Relaxed structures from a DFT study of TaAl3 (I4/mmm); D022 structure, in compression along [001]

They can include metastable forms, forms that only their symmetry keeps from distorting, and reference structures, such as a clean host or a free molecule. Many lattices were held, and may come from another functional.

The crystal (TaAl3), relaxed in r2SCAN with its compressive strain held at 0.8% and its other strains free:
{"group": "I4/mmm", "cell": {"a": 3.838, "c": 8.428}, "sites": [["Al", "2b", 0, 0, 0.5], ["Al", "4d", 0, 0.5, 0.25], ["Ta", "2a", 0, 0, 0]]}

The crystal (TaAl3), relaxed in r2SCAN with its compressive strain held at 2% and its other strains free:
{"group": "I4/mmm", "cell": {"a": 3.846, "c": 8.326}, "sites": [["Al", "2b", 0, 0, 0.5], ["Al", "4d", 0, 0.5, 0.25], ["Ta", "2a", 0, 0, 0]]}

The crystal (TaAl3), relaxed in r2SCAN with its compressive strain held at 4% and its other strains free:
{"group": "I4/mmm", "cell": {"a": 3.862, "c": 8.156}, "sites": [["Al", "2b", 0, 0, 0.5], ["Al", "4d", 0, 0.5, 0.25], ["Ta", "2a", 0, 0, 0]]}

The crystal (TaAl3), relaxed in r2SCAN with its compressive strain held at 6% and its other strains free:
{"group": "I4/mmm", "cell": {"a": 3.881, "c": 7.986}, "sites": [["Al", "2b", 0, 0, 0.5], ["Al", "4d", 0, 0.5, 0.25], ["Ta", "2a", 0, 0, 0]]}

The crystal (TaAl3), relaxed in r2SCAN with its compressive strain held at 8% and its other strains free:
{"group": "I4/mmm", "cell": {"a": 3.903, "c": 7.816}, "sites": [["Al", "2b", 0, 0, 0.5], ["Al", "4d", 0, 0.5, 0.25], ["Ta", "2a", 0, 0, 0]]}

The crystal (TaAl3), relaxed in r2SCAN with its compressive strain held at 10% and its other strains free:
{"group": "I4/mmm", "cell": {"a": 3.93, "c": 7.646}, "sites": [["Al", "2b", 0, 0, 0.5], ["Al", "4d", 0, 0.5, 0.25], ["Ta", "2a", 0, 0, 0]]}

The crystal (TaAl3), relaxed in r2SCAN with its compressive strain held at 12% and its other strains free:
{"group": "I4/mmm", "cell": {"a": 3.966, "c": 7.476}, "sites": [["Al", "2b", 0, 0, 0.5], ["Al", "4d", 0, 0.5, 0.25], ["Ta", "2a", 0, 0, 0]]}

The crystal (TaAl3), relaxed in r2SCAN with its compressive strain held at 16% and its other strains free:
{"group": "I4/mmm", "cell": {"a": 4.071, "c": 7.136}, "sites": [["Al", "2b", 0, 0, 0.5], ["Al", "4d", 0, 0.5, 0.25], ["Ta", "2a", 0, 0, 0]]}

The crystal (TaAl3), relaxed in r2SCAN with its compressive strain held at 15% and its other strains free:
{"group": "I4/mmm", "cell": {"a": 4.041, "c": 7.221}, "sites": [["Al", "2b", 0, 0, 0.5], ["Al", "4d", 0, 0.5, 0.25], ["Ta", "2a", 0, 0, 0]]}

The crystal (TaAl3), relaxed in r2SCAN with its compressive strain held at 14% and its other strains free:
{"group": "I4/mmm", "cell": {"a": 4.014, "c": 7.306}, "sites": [["Al", "2b", 0, 0, 0.5], ["Al", "4d", 0, 0.5, 0.25], ["Ta", "2a", 0, 0, 0]]}

The crystal (TaAl3), relaxed in PBEsol with its compressive strain held at 0.8% and its other strains free:
{"group": "I4/mmm", "cell": {"a": 3.835, "c": 8.435}, "sites": [["Al", "2b", 0, 0, 0.5], ["Al", "4d", 0, 0.5, 0.25], ["Ta", "2a", 0, 0, 0]]}

The crystal (TaAl3), relaxed in PBEsol with its compressive strain held at 2% and its other strains free:
{"group": "I4/mmm", "cell": {"a": 3.844, "c": 8.333}, "sites": [["Al", "2b", 0, 0, 0.5], ["Al", "4d", 0, 0.5, 0.25], ["Ta", "2a", 0, 0, 0]]}

The crystal (TaAl3), relaxed in PBEsol with its compressive strain held at 4% and its other strains free:
{"group": "I4/mmm", "cell": {"a": 3.86, "c": 8.163}, "sites": [["Al", "2b", 0, 0, 0.5], ["Al", "4d", 0, 0.5, 0.25], ["Ta", "2a", 0, 0, 0]]}

The crystal (TaAl3), relaxed in PBEsol with its compressive strain held at 6% and its other strains free:
{"group": "I4/mmm", "cell": {"a": 3.879, "c": 7.993}, "sites": [["Al", "2b", 0, 0, 0.5], ["Al", "4d", 0, 0.5, 0.25], ["Ta", "2a", 0, 0, 0]]}

The crystal (TaAl3), relaxed in PBEsol with its compressive strain held at 8% and its other strains free:
{"group": "I4/mmm", "cell": {"a": 3.902, "c": 7.823}, "sites": [["Al", "2b", 0, 0, 0.5], ["Al", "4d", 0, 0.5, 0.25], ["Ta", "2a", 0, 0, 0]]}

The crystal (TaAl3), relaxed in PBEsol with its compressive strain held at 10% and its other strains free:
{"group": "I4/mmm", "cell": {"a": 3.93, "c": 7.653}, "sites": [["Al", "2b", 0, 0, 0.5], ["Al", "4d", 0, 0.5, 0.25], ["Ta", "2a", 0, 0, 0]]}

The crystal (TaAl3), relaxed in PBEsol with its compressive strain held at 12% and its other strains free:
{"group": "I4/mmm", "cell": {"a": 3.967, "c": 7.483}, "sites": [["Al", "2b", 0, 0, 0.5], ["Al", "4d", 0, 0.5, 0.25], ["Ta", "2a", 0, 0, 0]]}

The crystal (TaAl3), relaxed in PBEsol with its compressive strain held at 14% and its other strains free:
{"group": "I4/mmm", "cell": {"a": 4.017, "c": 7.313}, "sites": [["Al", "2b", 0, 0, 0.5], ["Al", "4d", 0, 0.5, 0.25], ["Ta", "2a", 0, 0, 0]]}

The crystal (TaAl3), relaxed in PBEsol with its compressive strain held at 16% and its other strains free:
{"group": "I4/mmm", "cell": {"a": 4.08, "c": 7.143}, "sites": [["Al", "2b", 0, 0, 0.5], ["Al", "4d", 0, 0.5, 0.25], ["Ta", "2a", 0, 0, 0]]}

The crystal (TaAl3), relaxed in PBEsol with its compressive strain held at 15% and its other strains free:
{"group": "I4/mmm", "cell": {"a": 4.049, "c": 7.228}, "sites": [["Al", "2b", 0, 0, 0.5], ["Al", "4d", 0, 0.5, 0.25], ["Ta", "2a", 0, 0, 0]]}

The crystal (TaAl3), relaxed in PBEsol with its compressive strain held at 13.2% and its other strains free:
{"group": "I4/mmm", "cell": {"a": 3.996, "c": 7.381}, "sites": [["Al", "2b", 0, 0, 0.5], ["Al", "4d", 0, 0.5, 0.25], ["Ta", "2a", 0, 0, 0]]}

The crystal (TaAl3), relaxed in RPBE with its compressive strain held at 0.8% and its other strains free:
{"group": "I4/mmm", "cell": {"a": 3.887, "c": 8.541}, "sites": [["Al", "2b", 0, 0, 0.5], ["Al", "4d", 0, 0.5, 0.25], ["Ta", "2a", 0, 0, 0]]}

The crystal (TaAl3), relaxed in RPBE with its compressive strain held at 2% and its other strains free:
{"group": "I4/mmm", "cell": {"a": 3.895, "c": 8.438}, "sites": [["Al", "2b", 0, 0, 0.5], ["Al", "4d", 0, 0.5, 0.25], ["Ta", "2a", 0, 0, 0]]}

The crystal (TaAl3), relaxed in RPBE with its compressive strain held at 4% and its other strains free:
{"group": "I4/mmm", "cell": {"a": 3.911, "c": 8.266}, "sites": [["Al", "2b", 0, 0, 0.5], ["Al", "4d", 0, 0.5, 0.25], ["Ta", "2a", 0, 0, 0]]}

The crystal (TaAl3), relaxed in RPBE with its compressive strain held at 6% and its other strains free:
{"group": "I4/mmm", "cell": {"a": 3.931, "c": 8.093}, "sites": [["Al", "2b", 0, 0, 0.5], ["Al", "4d", 0, 0.5, 0.25], ["Ta", "2a", 0, 0, 0]]}

The crystal (TaAl3), relaxed in RPBE with its compressive strain held at 8% and its other strains free:
{"group": "I4/mmm", "cell": {"a": 3.954, "c": 7.921}, "sites": [["Al", "2b", 0, 0, 0.5], ["Al", "4d", 0, 0.5, 0.25], ["Ta", "2a", 0, 0, 0]]}

The crystal (TaAl3), relaxed in RPBE with its compressive strain held at 10% and its other strains free:
{"group": "I4/mmm", "cell": {"a": 3.982, "c": 7.749}, "sites": [["Al", "2b", 0, 0, 0.5], ["Al", "4d", 0, 0.5, 0.25], ["Ta", "2a", 0, 0, 0]]}

The crystal (TaAl3), relaxed in RPBE with its compressive strain held at 12% and its other strains free:
{"group": "I4/mmm", "cell": {"a": 4.019, "c": 7.577}, "sites": [["Al", "2b", 0, 0, 0.5], ["Al", "4d", 0, 0.5, 0.25], ["Ta", "2a", 0, 0, 0]]}

The crystal (TaAl3), relaxed in RPBE with its compressive strain held at 16% and its other strains free:
{"group": "I4/mmm", "cell": {"a": 4.132, "c": 7.232}, "sites": [["Al", "2b", 0, 0, 0.5], ["Al", "4d", 0, 0.5, 0.25], ["Ta", "2a", 0, 0, 0]]}

The crystal (TaAl3), relaxed in RPBE with its compressive strain held at 15% and its other strains free:
{"group": "I4/mmm", "cell": {"a": 4.099, "c": 7.318}, "sites": [["Al", "2b", 0, 0, 0.5], ["Al", "4d", 0, 0.5, 0.25], ["Ta", "2a", 0, 0, 0]]}

The crystal (TaAl3), relaxed in RPBE with its compressive strain held at 14% and its other strains free:
{"group": "I4/mmm", "cell": {"a": 4.07, "c": 7.405}, "sites": [["Al", "2b", 0, 0, 0.5], ["Al", "4d", 0, 0.5, 0.25], ["Ta", "2a", 0, 0, 0]]}
